formula & case & theory & lattice constant a [Å] & mean distance from the doped site to its 12 nearest neighbours [Å] & change in volume per atom [%] \\
\hline
L12 LaTl3 & mercury incorporated on the thallium sublattice, 1 in 24 & PBEsol & 4.786 & 3.363 & -0.278 \\